First-principles data

threefold-coordinated Si atom bonded to one Ge, one O and one Si near the interface of SiO2 with Si0.5Ge0.5(001) pseudomorphically strained to Si, in the Si0.5Ge0.5, 0.7 Å away from interface 2 / HSE (remark: one site in one model; one charge is only metastable; this method failed its lab check on Si and SiC) / vertical CTL from q = -1 to q = 0 with respect to the Si0.5Ge0.5 VBM 0.25 eV / ionic relaxation energy in charge state 0 after a vertical transition from charge state -1 0.61 eV / mass-weighted displacement ΔQ between charge states 0 and -1 4.2 amu^½ Å